Computed values

Within r2SCAN meta-GGA, Au<sub>i</sub> migration in N<sub>5</sub>Ta<sub>4</sub> [I4/m] is found to have a Bader charge of Au (in the lowest state) of 0.23 e, a magnetic moment of Au (in the lowest state) of 0 μB, a relaxation volume (in the lowest state) of 12.1 Å³ and a shortest Au-N distance (in the lowest state) of 2.09 Å.
Within r2SCAN meta-GGA, an added Au atom in TaN (tantalum nitride) [P-6m2] (kick-out configuration on an N site) is found to have a Bader charge of Au of -0.93 e, a magnetic moment of Au of 0.09 μB, a relaxation volume of 28.6 Å³, a shortest Au-N distance of 2.04 Å and a shortest Au-Ta distance of 2.42 Å.